Simulation summary

LDA predicts that the (101) surface of MgSc4Al5 in P4/mmm (12.5 Å film) has an electron work function of 3.75 eV.

r²SCAN predicts that a neutral N vacancy (site 6 of 6) in Sc3In2AlN6 in Pm (48-atom cell) has an average outward breathing displacement of the defect's nearest neighbours of 0.026 angstrom and a largest displacement magnitude among host-lattice atoms of 0.353 angstrom.

AM05 predicts that ordered Hf<sub>1.5</sub>Zr<sub>3</sub>Ti<sub>1.5</sub>FeSe<sub>2</sub> in P31m, trigonal (remark: doubtful: it includes the strain energy of another functional's geometry) has a formation energy from the elements of -0.66 eV/atom.

vdW-DF-C09 predicts that ordered Hf<sub>0.75</sub>Ti<sub>0.25</sub>S<sub>0.5</sub>SeTe<sub>0.5</sub> in Cm, monoclinic has a calculated band-gap energy of 0.00 eV.

HSE06 predicts that Ag substituting for Cu in BaYCuNiO5 in P4mm (1 in 4) has an electronic density of states near the Fermi level (within about 0.4 eV) of 0.146 states/eV per atom, a spin polarization around the Fermi energy of 56.66 %, a M<sub>tot</sub> per cell of 3.257 μ_B and a maximum local spin moment of 1.394 μ_B.

r²SCAN gives ordered Fe<sub>2</sub>Ga<sub>0.5</sub>Al<sub>2.5</sub> (110) in P4/mmm, tetragonal (4.1 Å thick film) (remark: doubtful: it includes the strain energy of another functional's geometry) a surface energy γ of 1.18 J/m².

r²SCAN predicts that Au<sub>3</sub>TaSe<sub>2</sub>S<sub>2</sub> in Cmm2, orthorhombic has a formation energy from the elements of -0.39 eV/atom.

PET-OMAD-S (machine-learned potential) predicts that CuAsSe<sub>2</sub> in Pna2<sub>1</sub>, orthorhombic (remark: doubtful: it relaxed to a cell whose proportions differ from the given one's by over 8%) has a formation energy from the elements of -0.06 eV/atom. Experiment gives CuAsSe2 (phase not stated) a formation enthalpy of -73.8 kJ/mol, or -0.191 eV/atom (298 K, EMF).

MGGAC predicts that a Ti substitutional on Ag in silver tetracyanoborate in P-43m, cubic (1 in every 4 substituted) has a M<sub>tot</sub> per cell of 3 μ_B and a maximum local spin moment of 1.516 μ_B.

HSE06 gives neutral antisite Sc on the Y sublattice (site 2 of 2) in Y<sub>2</sub>Sc<sub>4</sub>O<sub>9</sub> in Cm, monoclinic (simulation box of 30 atoms) an average outward breathing displacement of the defect's nearest neighbours of -0.058 angstrom and a largest displacement magnitude among host-lattice atoms of 0.238 angstrom.

LDA predicts that neutral Cl in an interstitial position in ZnN<sub>6</sub> in P1, triclinic (supercell of 28 atoms, under zinc-rich conditions) (remark: doubtful: it includes the strain energy of another functional's geometry) has a defect formation energy of 0.00 eV.

rVV10 gives an isolated sheet of RhNi<sub>3</sub>Se<sub>8</sub> in P-3m1, trigonal (2 layers thick) an electron work function of 5.41 eV.

r2SCAN+rVV10 predicts that the (100) surface of CoNi2Au3Sn6 in C2/m (19.0 Å film) (remark: doubtful: it includes the strain energy of another functional's geometry) has a surface energy γ of 1.41 J/m².

rVV10 gives an As substitutional on Se (site 2 of 3) in ZrPt<sub>2</sub>S<sub>3</sub>Se<sub>3</sub> in P3m1, trigonal (1 in every 12 substituted) a substitutional energy of 0.47 eV.

HSE06 predicts that Ca substituting for Mg in MgCN2 in R-3m (1 in 16) has a calculated max. energy gap near E<sub>F</sub> of 5.061 eV and a calculated E<sub>LUMO</sub> − E<sub>HOMO</sub> of 5.061 eV.

rVV10 predicts that an isolated sheet of NbMn<sub>2</sub>S<sub>6</sub> in C2/m, monoclinic (2 layers thick) (remark: doubtful: the cells may differ in a second way, such as a distortion that only some of them made, so their differences needn't come from the stated change) has a cleaving energy of 0.47 J/m².